Formula & Space group & Theory & Result \\
\hline
monoclinic RbPb2NpBr8 & P2/m & r²SCAN+U & average Bader volume per Rb atom 28.5 Å^3; average Bader volume per Pb atom 26.8 Å^3; average Bader volume per Np atom 22.4 Å^3; average Bader volume per Br atom 43.1 Å^3 \\
triclinic CsHg2MnCl8 & P-1 & r²SCAN+U+rVV10 & average Bader volume per Cs atom 38.5 Å^3; average Bader volume per Hg atom 24.8 Å^3; average Bader volume per Mn atom 9.7 Å^3; average Bader volume per Cl atom 29.7 Å^3 \\
CaPdAuSn & F-43m & r2SCAN meta-GGA & average Bader volume per Ca atom 12.2 Å^3; average Bader volume per Pd atom 21.9 Å^3; average Bader volume per Au atom 24.9 Å^3; average Bader volume per Sn atom 21.7 Å^3 \\
RaCrN3 & P21/m & r2SCAN meta-GGA & average Bader volume per Ra atom 27.5 Å^3; average Bader volume per Cr atom 9.2 Å^3; average Bader volume per N atom 14.1 Å^3 \\
monoclinic Cs2Ac2ZrSe6 & C2/m & r²SCAN+rVV10 & average Bader volume per Cs atom 39.7 Å^3; average Bader volume per Ac atom 26.1 Å^3; average Bader volume per Zr atom 13.9 Å^3; average Bader volume per Se atom 40.5 Å^3 \\
triclinic C6H5O7PSSn2 & P-1 & r²SCAN+rVV10 & average Bader volume per Sn atom 24.5 Å^3; average Bader volume per H atom 5.5 Å^3; average Bader volume per C atom 11.2 Å^3; average Bader volume per P atom 3.4 Å^3; average Bader volume per O atom 16.0 Å^3; average Bader volume per S atom 5.1 Å^3 \\
tetragonal CuMgFeF6 & P4_2nm & r²SCAN+U & average Bader volume per Cu atom 9.3 Å^3; average Bader volume per Mg atom 4.5 Å^3; average Bader volume per Fe atom 9.2 Å^3; average Bader volume per F atom 13.3 Å^3 \\
monoclinic Cu2InF8 & C2/m & r2SCAN meta-GGA & average Bader volume per Cu atom 8.0 Å^3; average Bader volume per In atom 11.2 Å^3; average Bader volume per F atom 13.3 Å^3 \\
monoclinic Rb2PbHfS4 & C2/c & r²SCAN+rVV10 & average Bader volume per Rb atom 26.7 Å^3; average Bader volume per Pb atom 24.6 Å^3; average Bader volume per Hf atom 12.7 Å^3; average Bader volume per S atom 30.4 Å^3 \\
CoPtF6 & R-3 & r²SCAN+U & average Bader volume per Co atom 8.9 Å^3; average Bader volume per Pt atom 12.2 Å^3; average Bader volume per F atom 12.9 Å^3 \\
monoclinic Au3Zn2Al2 & C2/m & r2SCAN meta-GGA & average Bader volume per Au atom 26.0 Å^3; average Bader volume per Zn atom 12.8 Å^3; average Bader volume per Al atom 7.5 Å^3 \\
triclinic C13H21NO2 & P-1 & r²SCAN+rVV10 & average Bader volume per C atom 9.4 Å^3; average Bader volume per H atom 6.1 Å^3; average Bader volume per O atom 17.0 Å^3; average Bader volume per N atom 13.0 Å^3 \\
monoclinic InW2O2F6 & Cm & r²SCAN+U & average Bader volume per In atom 27.7 Å^3; average Bader volume per W atom 11.0 Å^3; average Bader volume per O atom 14.1 Å^3; average Bader volume per F atom 14.7 Å^3 \\
rhombohedral Y8SnAs3Te4 & R-3m & r²SCAN+rVV10 & average Bader volume per Y atom 16.5 Å^3; average Bader volume per Sn atom 39.8 Å^3; average Bader volume per As atom 34.8 Å^3; average Bader volume per Te atom 40.5 Å^3 \\
monoclinic LiRuCl6 & C2/m & r²SCAN+rVV10 & average Bader volume per Li atom 3.6 Å^3; average Bader volume per Ru atom 11.8 Å^3; average Bader volume per Cl atom 27.4 Å^3 \\
orthorhombic ScZr2N2 & Immm & r2SCAN meta-GGA & average Bader volume per Sc atom 11.2 Å^3; average Bader volume per Zr atom 17.2 Å^3; average Bader volume per N atom 13.4 Å^3 \\
monoclinic BaNiCu & P2_1/m & r²SCAN+rVV10 & average Bader volume per Ba atom 47.1 Å^3; average Bader volume per Ni atom 16.1 Å^3; average Bader volume per Cu atom 21.4 Å^3 \\
trigonal NaTe3 & P-3c1 & r²SCAN+rVV10 & average Bader volume per Na atom 9.9 Å^3; average Bader volume per Te atom 39.4 Å^3 \\
ZrVTe4 & P2/m & r²SCAN+rVV10 & average Bader volume per Zr atom 14.7 Å^3; average Bader volume per V atom 12.0 Å^3; average Bader volume per Te atom 35.6 Å^3 \\
Mn3Pd2Au4 & P-1 & r2SCAN meta-GGA & average Bader volume per Mn atom 11.4 Å^3; average Bader volume per Pd atom 17.0 Å^3; average Bader volume per Au atom 19.4 Å^3 \\
orthorhombic Sr2Pd5Pt5 & Pmmm & r2SCAN meta-GGA & average Bader volume per Sr atom 17.2 Å^3; average Bader volume per Pd atom 17.2 Å^3; average Bader volume per Pt atom 20.4 Å^3 \\
Ti2Pd4In3 & C2/m & r2SCAN meta-GGA & average Bader volume per Ti atom 11.1 Å^3; average Bader volume per Pd atom 19.8 Å^3; average Bader volume per In atom 18.1 Å^3 \\
monoclinic Li3PmHo2S6 & C2/m & r2SCAN meta-GGA & average Bader volume per Li atom 4.0 Å^3; average Bader volume per Pm atom 17.8 Å^3; average Bader volume per Ho atom 14.9 Å^3; average Bader volume per S atom 31.5 Å^3 \\
KAg2SbSe4 & I-42m & r²SCAN+rVV10 & average Bader volume per K atom 21.2 Å^3; average Bader volume per Ag atom 24.2 Å^3; average Bader volume per Sb atom 21.6 Å^3; average Bader volume per Se atom 32.9 Å^3 \\